When the gas-phase reaction SiBr(NMe2)3 → Si(NMe2)3 + Br is calculated with a collision-limit estimate on r2SCAN-D4//PBE0-D3(BJ) (remark: not checked against measurements), the maximum possible log10 k∞ at 200 °C, k∞ in s⁻¹ is -28.2, the maximum possible log10 k∞ at 300 °C, k∞ in s⁻¹ is -20.4 and the maximum possible log10 k∞ at 400 °C, k∞ in s⁻¹ is -14.9.
We ran r2SCAN on HSE06 geometries on a complex of a H interstitial defect and Si-site Zr in alpha-quartz silica (charge 0, spin 1/2, about C1 symmetry, nucleus: Si with 4 O at 1.61 to 1.62 Å, 4.93 Å from the atom with the most spin) (remark: this charge is never the stable one; the isotropic part lacks core polarization) and found that its ²⁹Si Fermi contact term is -21.7 MHz and its axial spin-dipolar term b of the ²⁹Si A-tensor (A∥ = a_iso + 2b) is -0.98 MHz.
We ran B3LYP-D4/C-PCM on the transition state in the aqueous oxidation of the Ge-Ge bond of GeH2(GeH3)-GeH3 (a cluster model of germanium) by peracetic acid with HF (3 further explicit waters, etchant at 1 mol/L, its parts already together, one-step oxidation; at this point: 2 Ge-O bonds form, Ge-Ge breaks, O-O breaks and H transfer) and found that its r(Ge–Ge_leaving) is 2.578 Å, its imaginary frequency magnitude is 499 cm-1, its bond-forming Ge–O distance is 2.401 Å and its ∠(forming bond, bond to LG) is 60 °.
When randomly distributed B interstitials in iridium (#225) (defect-to-lattice-site ratio 2.9:100) is calculated with DFT-PBEsol, the shortest B–B distance is 2.77 Å, the shortest B–Ir distance is 2.00 Å and the shortest Ir–Ir distance is 2.59 Å.
When one impact of a neutral 15 eV He atom on bare W(100) surface (normally incident, aimed 0.93 Å from a top-layer W atom and 1.44 Å from one 1.5 Å deep, substrate temperature 0 K, depths relative to the highest substrate atom, negative above it) is calculated with r2SCAN molecular dynamics (remark: one trajectory, not a mean), the projectile depth after 0.5 fs is -3.37 Å, the projectile depth after 2.9 fs is -2.72 Å, the projectile depth after 5.3 fs is -2.07 Å, the projectile depth after 7.8 fs is -1.42 Å, the projectile depth after 10.5 fs is -0.79 Å and the projectile depth after 13.6 fs is -0.38 Å.
We ran HSE06 ΔSCF on an O atom (bonded to 2 Si at 1.62 to 1.69 Å with an angle of 140°; 3.4 Å from the defect's centre; 1.0 Å into the amorphous SiO2 from the Si0.75Ge0.25/SiO2 interface at the channel's upper face) at a Si dangling bond (backed by two Si and one Ge) (charge -1; 0.1 Å into the Si0.75Ge0.25 from the Si0.75Ge0.25/SiO2 interface at the channel's upper face) in a stack of HfO2/SiO2 dielectric stack on the (001) surface of Si0.75Ge0.25 constrained in plane to the Si lattice constant (remark: atoms' shifts narrowly missed their lab check; one small model of the interface; the alloy is an ordered stand-in) and found that its ΔE_B(O 1s) relative to the average inside the defect-free amorphous SiO2 on the upper channel surface is -1.22 eV.
When an In atom (with a share of the trapped electrons; neighbours O at 2.16, 2.22 and 2.26 Å; H at 2.28 Å; nearest metal In at 2.80 Å; 1.71 Å from the defect) at an O vacancy holding one H (charge -1; as H on metal; the missing O was bonded to 2 In and 1 Zn; nearest metals In at 1.7 Å, In at 2.1 Å, Zn at 2.1 Å, In at 3.4 Å and In at 3.5 Å) in a-In–Ga–Zn–O with cation ratio In:Ga:Zn = 4:2:3 is calculated with HSE06 on r2SCAN geometries (remark: such values missed their lab check, which had only other elements; a learned potential made the glass; metals trap two of the electrons, and in HSE06 such forms are almost never as stable as charge +1), the ¹¹⁵In nuclear quadrupole coupling constant (C_Q) is -381 MHz and the η_Q is 0.20.
When the gas-phase electron-impact dissociative ionization e + YHCl2 → YHCl⁺ + Cl + 2e is calculated with PBE0-D3(BJ)//ωB97X-D3(BJ) (remark: not checked against measurements), the thermodynamic threshold energy at 0 K is 11.68 eV.
We ran DFT-PBEsol on C14 ScRu2 (remark: not checked against measurements) and found that its λ is 0.855, its electron–phonon transport coupling parameter λ_tr for current along a is 0.825, its transport EPC constant λ_tr (c axis) is 0.844 and its logarithmically averaged phonon energy ħω_log is 15.6 meV.
We ran r2SCAN+rVV10 on one H2O molecule in amorphous HfO2 (at one cell's lowest site, centred 2.21 Å from the nearest atom of the undisturbed glass, closest contact H to O 1.47 Å, at rest) (remark: a learned potential made the glass; bonds of the glass change; for the intact gas, which may also react with the glass) and found that its Bader charge q_mol of the molecule is -0.04 e, its longest intramolecular bond length is 1.031 Å, its largest single-atom displacement of the glass network is 0.64 Å and its energy cost of deforming the glass is 0.70 eV.
When a Zn atom (bonded to 4 O; 3.24 Å from the defect) at an O vacancy (charge +2; the missing O was bonded to 2 In and 2 Zn; nearest metals Zn at 2.3 Å, In at 2.5 Å, In at 2.7 Å, Zn at 3.1 Å and Zn at 3.2 Å) in amorphous ternary oxide containing indium and zinc in a mole ratio of 1 to 1 is calculated with LAK on r2SCAN geometries (remark: such values missed their lab check; a learned potential made the glass), the electric quadrupole interaction constant C_Q(⁶⁷Zn) is 30.6 MHz.
When an H atom (neighbours Zn at 1.86 Å (which has 3 O), In at 1.89 Å (5 O); nearest O at 2.38 and 2.48 Å) at an O vacancy holding one H (charge -1; as H on metal; the missing O was bonded to 1 In, 1 Ga and 2 Zn; nearest metals Zn at 1.4 Å, Ga at 1.6 Å, Zn at 2.3 Å, In at 2.4 Å and Ga at 3.4 Å) in a-In–Ga–Zn–O with cation ratio In:Ga:Zn = 1:3:2 is calculated with HSE06 on r2SCAN geometries (remark: such values missed their lab check, which had only other elements; a learned potential made the glass; it may ionize in a larger cell; metals trap two of the electrons, and in HSE06 such forms are almost never as stable as charge +1), the C_Q(²H) is 0.043 MHz and the η_Q is 0.14.
When the etch step *Ga + *AsH2 + HF(g) → *Ga-F + AsH3(g) (HF turning AsH2 into AsH3; once the site has reacted with 1 HF) on GaAs(110), with one OH on each top Ga and one H on each top As (simulation cell with a 1.35 nm² cross-section parallel to the surface) is calculated with r2SCAN+rVV10 (remark: the saddle covers only a later part of the step; the surface is metastable, as it has a lower form), the zero-point energy contribution to the activation energy from the adsorbed state is -0.09 eV and the ΔZPE‡ (separated reactants → TS) is -0.02 eV.
We ran hybrid DFT (HSE06) on Mo at a substitutional site in silicon-I (charge -1, spin 1/2, about D2d symmetry, nucleus: Si with 4 Si at 2.35 to 2.36 Å, 4.51 Å from the atom with the most spin, mean of 8 alike) (remark: the isotropic part lacks core polarization) and found that its weakest principal silicon-29 hyperfine coupling is 1.15 MHz, its intermediate-magnitude principal value of the ²⁹Si hyperfine tensor is 1.60 MHz and its silicon-29 hyperfine interaction along the principal axis of strongest coupling is 1.78 MHz.
We ran PW6B95-D3(BJ)//ωB97X-D3(BJ) on the reactant complex of the gas-phase ligand exchange Al(CH3)2Cl + AlH(CH3)2 → AlH(CH3)Cl + Al(CH3)3 (singlet) (remark: not checked against measurements) and found that its ΔH_298 with respect to the isolated reactants is -141.8 kJ/mol.
We ran optB88-vdW//rev-vdW-DF2 on the decomposition of surface-bound CHOH to surface-bound CH and OH on aluminum-terminated Al3Ti(110) (remark: the same calculation in rev-vdW-DF2 missed its lab check) and found that its activation energy from the adsorbed reactant is 0.01 eV.
When an O atom (bonded to 3 Ga; 3.37 Å from the defect) at interstitial H (charge +1; as a hydroxyl; nearest metals Ga at 2.4 Å, Ga at 2.5 Å, Ga at 2.6 Å, Ga at 2.7 Å and Ga at 3.2 Å) in non-crystalline Ga2O3 is calculated with HSE06 on r2SCAN geometries (remark: such values missed their lab check; a learned potential made the glass), the ¹⁷O NMR quadrupolar coupling parameter C_Q is 5.95 MHz.
We ran DFT (r2SCAN) on an O atom (neighbours In at 2.14 Å (which has 4 O), In at 2.16 Å (5 O), In at 2.24 Å (5 O), In at 2.43 Å (6 O); 3.0 Å from the defect) at an O vacancy (charge +1; the missing O was bonded to 3 In; nearest metals In at 1.8 Å, In at 2.3 Å, In at 3.4 Å, In at 3.6 Å and In at 3.7 Å) in amorphous ternary oxide containing indium and zinc in a mole ratio of 2 to 1 (remark: a learned potential made the glass; it may ionize in a larger cell; this form is never the stable one in HSE06) and found that its atomic s spin population ρ_s in the PAW sphere is 0.007 electrons and its p component of the local spin magnetization in the PAW sphere is 0.060 electrons.
When a Ga interstitial defect in nickel monosilicide (#62) is calculated with DFT (r2SCAN) (remark: not checked against measurements; it pushes an atom of Ni off its site), the E_sol(Ga) vs. bulk Ga is 2.73 eV.
When the gas-phase dissociation (SiMe2OMe)2O → CH3Si(O)(CH3)OSi(CH3)2OCH3 + CH3 (parent molecule: 1,3-dimethoxytetramethyldisiloxane) is calculated with ωB97M-V//ωB97X-D3(BJ) (remark: not checked against measurements), the bond dissociation energy at 0 K is 3.98 eV.
When gaseous Ir(CH2CHCHCH2)Cp (10 Pa in 100 Pa N2) is calculated with unimolecular rate theory on r2SCAN-D4//PBE0-D3(BJ) (remark: the same calculation in ωB97M-V missed its lab check on main-group rates; the fastest channel needs a change of spin, so may be far slower), the log10 of the upper-bound overall first-order rate of one-step unimolecular decomposition in s⁻¹ at 100 °C is -37.7, the log10 of the upper-bound overall first-order rate of one-step unimolecular decomposition in s⁻¹ at 200 °C is -26.0, the log10 of the upper-bound overall first-order rate of one-step unimolecular decomposition in s⁻¹ at 300 °C is -18.4, the log10 of the upper-bound overall first-order rate of one-step unimolecular decomposition in s⁻¹ at 400 °C is -13.0 and the minimum possible temperature for the overall single-step unimolecular decomposition rate to reach 0.01 s⁻¹ is 755 °C.
When the gas-phase adduct of AlF3 with HCl preceding protonolysis to AlClF2 and HF (spin multiplicity 1) is calculated with ωB97X-D3(BJ), the length of the Al–F bond that is cleaved in the reaction is 1.66 Å, the Mayer bond order of the reaction's scissile Al–F bond is 1.07, the length of the H–Cl bond that is cleaved in the reaction is 1.29 Å, the Mayer bond order of the reaction's scissile H–Cl bond is 0.93, the separation of the aluminum and chlorine atoms between which the reaction forms a bond is 2.46 Å and the Al-Cl Mayer bond order (bond formed by the reaction) is 0.42.
We ran PBEsol on r2SCAN geometries on an interstitial Ca atom in amorphous SiOC with 9% C and no H (for q = 0, averaged over cells with only the lowest-energy site of each counted) (remark: not checked against measurements; the glass is a bond-switching model; charge or spin leaves the guest in some cells) and found that its incorporation energy with respect to bulk Ca is -1.53 eV and its solution energy referenced to the isolated Ca atom is -3.64 eV.
When SiHCl3 on Co/Si-terminated CoSi(100) is calculated with optB88-vdW//rev-vdW-DF2 (remark: the same calculation in rev-vdW-DF2 missed its lab check on binding energies; a pose with a barely broken bond is lower; some starts fell apart, so it may be short-lived), the G_ads (harmonic), 10 Pa, 200 °C is 0.07 eV, the G_ads (harmonic), 10 Pa, 300 °C is 0.32 eV and the G_ads (harmonic), 10 Pa, 400 °C is 0.57 eV.
When an O atom (bonded to 4 In; 2.77 Å from the defect) at an O vacancy holding one H (charge -1; as H on metal; the missing O was bonded to 3 In; nearest metals Ga at 1.6 Å, In at 2.1 Å, In at 2.1 Å, In at 2.2 Å and In at 3.9 Å) in a-In–Ga–Zn–O with cation ratio In:Ga:Zn = 10:1:1 is calculated with HSE06 on r2SCAN geometries (remark: such values missed their lab check; a learned potential made the glass; it may ionize in a larger cell; metals trap two of the electrons, and in HSE06 such forms are almost never as stable as charge +1), the ¹⁷O NMR quadrupolar coupling parameter C_Q is 1.99 MHz.
We ran rev-vdW-DF2 on the reaction CH3C* → CH2C* + H* on Al/Sc-terminated Al3Sc(111) and found that its r(C···H) of the scissile bond in the transition structure is 1.71 Å, its ν‡ (magnitude of the imaginary frequency, fixed slab) is 1015 cm-1, its net atomic Bader charges summed over the adsorbate in the transition state is -1.98 e and its ZPE correction to the forward barrier is -0.15 eV.
We ran transition-state theory on optB88-vdW//r2SCAN+rVV10 (no better than guessing on published processes) on the initial uptake of HfCl4 after the inhibitor 2,2,6,6-tetramethyl-3,5-heptanedione (enol) (100 Pa; a full layer wherever it stays) on bare copper(111) versus amorphous SiO2, OH coverage 4.1 nm⁻² (precursor pressure of 10 Pa) (remark: r2SCAN+rVV10 missed its lab check on sticking probabilities; first steps on ideal surfaces, not a film's selectivity; one patch of a glass that a learned potential made; the limits are for a further step that takes 1 s or no time; the slab has a lower form; this approach missed its lab check on selectivity; uptake on Cu(111) may be too high; uptake on SiO2 is rough) and found that its log10 uptake-rate ratio, Cu(111) over SiO2, at 350 °C (lower bound) is -8.7 and its upper bound for the uptake rate on Cu(111) relative to that on SiO2, as log10, at 350 °C is 1.9.
When the [SbF4(OH)2]⁻ anion in water (octahedral structure, 2S + 1 = 1) is calculated with B3LYP-D4/C-PCM with no outer waters, the d(O–H) of the most positively charged hydrogen is 0.973 Å, the E_ZPE is 90.2 kJ/mol and the ligancy of Sb is 6.
When the reaction NbCl5(g) + SiH4(g) → Nb(SiH3)Cl4(g) + HCl(g) is calculated with CCSD(T)//ωB97X-D3(BJ) (remark: not checked against measurements), the enthalpy change of the reaction at 298 K is 89.3 kJ/mol.
When lanthanum and phosphorus co-doped tetragonal-phase Hf0.5Zr0.5O2 (P42/nmc), at 6.25% and 6.25% of cation sites, respectively (fully relaxed, single Hf14Zr14La2P2O64 SQS) is calculated with hybrid DFT (HSE06) (remark: not checked against measurements; the tetragonal cell is distorted, and is tetragonal only on average), the computed bandgap (counting any defect levels) is 5.73 eV.
We ran r2SCAN+rVV10 on a surface Ti atom (bonded to H and 8 Si; level with the adsorbate-free surface's top heavy atom) beside reacted Ta(NtBu)(NEt2)3 (split into C12H29N3Ta (on Si and Ti) and C4H10N (on Si and Ti)) on clean C54-TiSi2(001) slab (surface coverage 0.64 nm⁻²) (remark: the thin slab distorts; the surface is metastable, as it has a lower form; other products may be lower) and found that its bond distance R(Ti–H) is 2.15 Å, its minimum Ti–Si bond length is 2.56 Å and its longest Ti–Si bond length is 2.88 Å.
We ran optB88-vdW//r2SCAN+rVV10 on the reaction MoO2(acac)2 → C10H13MoO6* + H* (by C-H scission; MoO2(acac)2 = bis(acetylacetonato)dioxomolybdenum) at a full inhibitor layer of aniline (bound by aniline → C6H6N* + ½ H2; 2.6 per nm²) on bare Mo(110) surface (cell footprint 1.54 nm²) (remark: not checked against measurements) and found that its transition-state energy relative to the separated reactants is 0.27 eV, its ΔE‡ (from the adsorbed state) is 1.61 eV and its E_TS(inhibited) − E_TS(uninhibited), each at its best site is 6.00 eV.